r2SCAN run on YNbPt2Sn2 (No. 31) (remark: signs depend on the cell's orientation) finished: piezoelectric strain constant d15 = 0.3 pC/N, piezoelectric strain constant d24 = 2.5 pC/N, piezoelectric strain constant d31 = -0.6 pC/N, piezoelectric strain constant d32 = 0.5 pC/N, piezoelectric strain constant d33 = 0.6 pC/N
r2SCAN run on BaSrZn2O2Se2 (P3m1) (remark: signs depend on the cell's orientation) finished: piezoelectric strain constant d15 = -12.9 pC/N, piezoelectric strain constant d22 = 0.8 pC/N, piezoelectric strain constant d31 = -2.3 pC/N, piezoelectric strain constant d33 = 2.8 pC/N
r2SCAN run on AgCu2PS4 (No. 121) (remark: signs depend on the cell's orientation) finished: piezoelectric strain constant d14 = -11.8 pC/N, piezoelectric strain constant d36 = -3.5 pC/N
r2SCAN+U and HSE06 run on CrTiO3 (No. 1) (remark: signs depend on the cell's orientation) finished: piezoelectric strain constant d21 = -1.2 pC/N, piezoelectric strain constant d22 = -1.1 pC/N, piezoelectric strain constant d23 = 1.6 pC/N, piezoelectric strain constant d24 = 1.4 pC/N, piezoelectric strain constant d25 = -4.6 pC/N, piezoelectric strain constant d26 = -0.9 pC/N